Calculated properties

With binary-encounter-Bethe (BEB) theory on Hartree-Fock orbitals with an ωB97M-V threshold, we obtain for gaseous Ni(CO)2(NCMe) (name: (acetonitrile)dicarbonylnickel) (remark: not checked against measurements; its ionization threshold is unsure) a σ_max (total electron-impact ionization) of 13.8 Å² and an electron energy E_max at peak ionization cross section of 102 eV. With harmonic transition-state theory on RPBE//rev-vdW-DF2, we obtain for CH₃N* → CH₂N* + H* on the Al-terminated Ni₂Al₃(10-11) surface a log10 of the forward rate constant in s⁻¹ at 200 °C of 6.1, a log10 of the forward rate constant in s⁻¹ at 300 °C of 7.2, a log10 of the forward rate constant in s⁻¹ at 400 °C of 8.0 and a log10(k_rev/s⁻¹) at 300 °C, per site at unit coverages of 7.2. Calculations on a C dopant on an O site complexed with a Ta dopant on a Hf site in monoclinic hafnium oxide (charge 0, spin 1/2, on the O site with 4 Hf at a mean 2.20 Å, about C1 symmetry, nucleus: O with 4 Hf at 2.14 to 2.23 Å, 2.75 Å from the atom with the most spin) with HSE06 (remark: this charge is never the stable one) yield a ¹⁷O HFC principal value Aii (lowest in magnitude) of -2.07 MHz, a ¹⁷O A-tensor eigenvalue of intermediate magnitude of -2.26 MHz, a ¹⁷O A-tensor eigenvalue of largest magnitude of -11.5 MHz and a core spin-polarisation contribution to A_iso(¹⁷O) of 2.23 MHz. Calculations on cobalt aluminide in Pm-3m ([100] tensile test at a constant confining pressure of 4 GPa, other stresses relaxed, stress and strain measured from the hydrostatically compressed state) with r2SCAN (remark: run without spin, though a magnetic state lies lower at the highest stress) yield an ε_trans (⊥ load, ⊥ [010]) at ε_axial = +15% of -4.3 %, an ε_trans (⊥ load, ⊥ [010]) at ε_axial = +17.5% of -5.1 %, an ε_trans (⊥ load, ⊥ [010]) at ε_axial = +20% of -5.8 %, an ε_trans (⊥ load, ⊥ [010]) at ε_axial = +22.5% of -6.5 % and an ε_trans (⊥ load, ⊥ [010]) at ε_axial = +25% of -7.1 %. With ωB97M-V/SMD//B3LYP-D4 with no outer waters, we obtain for the [Sr(NO₃)(OH)(H₂O)₆] species in an aqueous medium (distorted dodecahedral, singlet, ligand bound by 1 O; ligand, in any protonation state: nitrate) an IAO charge on Sr of 1.80 e, an IAO fragment charge of the NO₃ ligand of -0.90 e, an average IAO charge per water ligand of -0.05 e, an IAO charge on the hydroxide ligand of -0.60 e and an IAO charge on the most positive H of 0.428 e. Calculations on the second transition state in the aqueous cleavage of the Si-Si bond of Si(OH)-Si at a corner of a ten-atom cage cut from silicon and capped with H, as on a (111) face (a cluster model of silicon) by OH⁻ (3 further explicit waters, etchant at 1 mol/L, associative path; at this point: Si-Si breaks and H transfer) with B3LYP-D4/C-PCM yield an interatomic distance r(Si-Si) for the bond to the departing group of 4.130 Å and a magnitude of the imaginary wavenumber of 1064 cm⁻¹. With TASK on r2SCAN+rVV10 geometries, we obtain for 2H-MoS₂:Zr (P63/mmc, 12.5% Mo-site substitution, [Zr] = 2.3×10²¹ cm⁻³) (bulk layered material, ordered neutral dopants, lattice constants fixed at pristine r2SCAN+rVV10 values, SOC neglected) (remark: the same calculation in HSE06 missed its lab check) a conductivity effective mass of the undoped host with an equal hole concentration in jellium of 1.07 m0 and a bare plasma energy of the undoped host with the same number of holes in jellium of 2.43 eV. With PBEsol, we obtain for B_1 on clean GaN(10-10) (remark: not checked against measurements; the adatom is metastable, as it's lower once it enters or rearranges the surface) an adsorption energy relative to the free atom (negative = bound) of -5.010 eV. With r2SCAN-D4/SMD//B3LYP-D4 with 12 explicit outer waters, we obtain for the aqueous equilibrium [Ge(OH)6]²⁻ + C6H6O ⇌ [Ge(C6H5O)(OH)5]²⁻ + H2O (ligand, in any protonation state: phenolate) (remark: not checked against measurements, and ωB97M-V/SMD's mean absolute error on binding constants is 2.5 log units) a log10 equilibrium constant (25 °C) of 1.0. With r2SCAN, we obtain for a Hf dopant on a Ga site complexed with a Mg dopant on a Ga site in beta-gallium oxide in C2/m (charge 0, on the Ga site with 6 O at 1.94 to 2.07 Å, atom: Mg with 6 O at 1.99 to 2.19 Å, part of the defect) a ground-state Bader charge of Mg of 1.69 e. With LDA, we obtain for w-ZnO with 8.33% Sc and 4.17% compensating vacancies on the cation sublattice (0 GPa, Zn₄₂Sc₄O₄₈ quasirandom supercell, single configuration) (remark: the same calculation in HSE06 missed its lab check) a theoretical band-gap energy (counting any defect levels) of 1.2 eV. Calculations on the gas-phase reaction MoH2Cp2 + Si(OCH3)(OSiH3)3 → MoH2(CH3O)Cp + Si(OSiH3)3(cyclo[CHCHCHCHCH]) (second reactant: a molecular model of a methoxy group; surface modeled: silica) with transition-state theory with Eckart tunneling on PW6B95-D3(BJ)//ωB97X-D3(BJ) (remark: not checked against measurements) yield a base-10 logarithm of the limiting high-pressure rate constant k∞ in cm³ molecule⁻¹ s⁻¹ at 100 °C of -46.7, a base-10 logarithm of the limiting high-pressure rate constant k∞ in cm³ molecule⁻¹ s⁻¹ at 200 °C of -40.6, a base-10 logarithm of the limiting high-pressure rate constant k∞ in cm³ molecule⁻¹ s⁻¹ at 300 °C of -36.5 and a base-10 logarithm of the limiting high-pressure rate constant k∞ in cm³ molecule⁻¹ s⁻¹ at 400 °C of -33.6. With HSE06, we obtain for a threefold-coordinated Ge with two Si and one Ge neighbours and an unpaired dangling bond, near SiO₂ on relaxed Si₀.₂₅Ge₀.₇₅(001) (0.9 Å into the Si0.25Ge0.75 from interface 1, total charge 0, reaction: Ge• + HF → Ge-F + H) (remark: one path at one site in one model; the released atom ends up bonded, not free; an end point may not be fully relaxed; the products have a lower arrangement; not checked against measurements) a FS energy referenced to the separated reactants, neutral dangling bond and gas-phase HF of 0.32 eV. Calculations on the [Cu(NH₃)(H₂O)₅]3+ cation in aqueous media (octahedral, S = 1) with B3LYP-D4/C-PCM with 12 explicit outer waters (remark: a structure keeps a stray imaginary mode) yield a mean Cu–N(ammine) distance of 2.043 Å, a mean Cu–O(water) bond distance of 2.019 Å, a nHB donated to outer-shell waters of 12 and a total number of HBs accepted from the outer solvating waters of 4. Calculations on an excess In atom in non-crystalline Ga₂O₃ (charge state q = +3, arithmetic mean over cells) with PBEsol on r2SCAN geometries (remark: not checked against measurements; a learned potential made the glass) yield a migration barrier over 10 Å from the lowest-energy site of 2.77 eV. With BEEF-vdW on rev-vdW-DF2 geometries, we obtain for an ordered monolayer of the thiol C6HF5S (R-SH → RS* + ½ H2, R = pentafluorophenyl) on unmodified ruthenium (0001) (coverage 3.17 molecules nm⁻², 2 per surface cell) (remark: not checked against measurements) a bare-substrate work function of 5.23 eV. With HSE06 ΔSCF, we obtain for a Ge atom (bonded to 4 Si at 2.40 to 2.60 Å; 3.6 Å from the defect's centre; 0.9 Å into the Si0.5Ge0.5 from the interface) at a Si vacancy (charge -2; 3.5 Å into the Si0.5Ge0.5 from the interface) in a stack of pseudomorphic Si₀.₅Ge₀.₅/Si(001) (remark: atoms' shifts narrowly missed their lab check; one small model of the interface) a defect-induced shift in the Ge 2p binding energy of the same atom of -0.84 eV. Calculations on arsenic vacancy (V_As) in the vicinity of the Al₂O₃/In₀.₅Ga₀.₅As(110) interface (depth 9.1 Å into In₀.₅Ga₀.₅As from interface 2 (bottom In₀.₅Ga₀.₅As(110)/Al₂O₃ interface), bonded to 2 Ga and 2 In) with HISS (remark: one site in one model; a metastable level in HSE06; the same calculation in HSE06 missed its lab check) yield an ε(+3/+2) − E_VBM, In₀.₅Ga₀.₅As of 0.18 eV. With RPBE//rev-vdW-DF2, we obtain for the reaction Al(MeCp)I* → AlI* + (MeCp)* on Al-terminated D023-ZrAl3(110) an activation energy (Ea) relative to the adsorbed reactant state of 0.44 eV. Calculations on the reaction O-AlBr2* + H2O → O-AlBr(OH)* + HBr (co-reactant's ligand exchange; following O-H* + AlBr3 → O-AlBr2* + HBr; the grafted Al is bonded to one O and one OH of the surface) on α-cristobalite SiO₂(101) at a hydroxyl coverage of 4.9 nm⁻² (one OH per silanol Si) (cell area 1.63 nm²) with HSE06-D3(BJ)//r2SCAN+rVV10 with a ωB97M-V cluster correction (remark: not checked against measurements; includes a rearrangement of the surface) yield a binding energy of the reactant to the surface (negative if bound) of -1.05 eV. Calculations on a Ga atom (bonded to 5 O; 3.53 Å from the defect) at an O vacancy (charge 0; the missing O was bonded to 1 In and 2 Ga; nearest metals In at 1.8 Å, Ga at 1.8 Å, Ga at 3.0 Å, Ga at 3.1 Å and Ga at 3.5 Å) in amorphous In-Ga oxide (In:Ga = 1:5) with r2SCAN (remark: not checked against measurements; a learned potential made the glass; with the core hole its sign may differ) yield an initial-state gallium 1s core-electron binding energy minus its mean value in the film without defects of -0.13 eV and a defect-induced initial-state shift in the Ga 1s binding energy of the same atom of -0.03 eV. Calculations on a C atom (in a molecule with no bond to the surface; bonded to 3 H and N; one of 4 alike) of intact adsorbed Mo(NtBu)2(NMe2)2 on hydroxylated α-Al2O3(0001), with 15.3 bridging OH per nm² (coverage 0.73 per nm²) with r2SCAN+rVV10 yield a shortest C–H bond length of 1.09 Å, a maximum C–H bond length of 1.10 Å, a C-N bond distance of 1.45 Å and a height relative to the topmost heavy atom of the surface before adsorption of 3.1 Å. Calculations on the reaction Ir(C2H4)2(acac)* → Ir(CH3C(O)CC(CH3)O)(C2H4)2* + H* on Ir(211) precovered with 7.7 NH per nm² (1.82 nm² cell, acac: acetylacetonate) with optB88-vdW//rev-vdW-DF2 (remark: the same calculation in rev-vdW-DF2 missed its lab check on clean surfaces' barriers; the barrier may be far too high, as the path may not begin at the reactant's lowest pose; it binds differently on the clean surface) yield a transition-state destabilisation relative to the clean surface, both energies referenced to the gas (positive = less stable) of 2.69 eV. Calculations on β-Si₃N₄(10-10) (4.5 NH₂ nm⁻², 4.5 NH nm⁻²) covered with 4.5 nm⁻² of adsorbed HCl (1.32 nm² supercell) with r2SCAN+rVV10 yield a mean Bader charge (added Cl held by hydrogen bonds alone) of -0.80 e.